Computed values

Formula & Space group & Theory & Remark & E_form [eV atom⁻¹] \\
\hline
VW2NbSi4 & Pmm2 & r²SCAN & - & -0.13 \\
ordered In0.25Ga0.25Al0.5N & P-42m & PET-OMat-S+D3(BJ) (machine-learned potential) & - & -0.88 \\
HfSn2GeO8 & Cmm2 & r²SCAN & - & -2.28 \\
ordered Ba0.5Sr0.5ZrO3 & I-42m & GGA-PBEsol & - & -3.37 \\
Al2RhRu3Ti2 & I-4m2 & vdW-DF3-opt1 & - & -0.86 \\
InIr2Zr & Pmmm & r²SCAN & - & -0.66 \\
Bi2Na & Fd-3m & MS2 & doubtful: it includes the strain energy of another functional's geometry & -0.13 \\
In3PtRh2Mg3 & P-62m & PET-OMat-S (machine-learned potential) & - & -0.46 \\
ordered YSc0.5Al0.5N2 & Pmmm & PET-MAD-S 1.6 (machine-learned potential) & - & -1.64 \\
VWNb2C4 & P3m1 & PET-OMat-S (machine-learned potential) & - & -0.16 \\
B4P2AsSb & R3m & PET-OMat-S (machine-learned potential) & - & 0.00 \\
Al3B2P5 & R3m & GGA-PBEsol & - & -0.24 \\